[LAK on r2SCAN geometries] amorphous InGaZnO4 of low density (5.24 g/cm³), O atom (bonded to 2 In, 1 Ga and 1 Zn; 3.17 Å from the defect) (the higher in coupling of 2 such) at an O vacancy (charge +2; the missing O was bonded to 2 Ga and 1 Zn; nearest metals Zn at 2.3 Å, Ga at 2.5 Å, Ga at 2.7 Å, In at 3.3 Å and Ga at 3.8 Å) (remark: such values missed their lab check; a learned potential made the glass; includes a lasting rearrangement of the glass): ¹⁷O C_Q = 2.13 MHz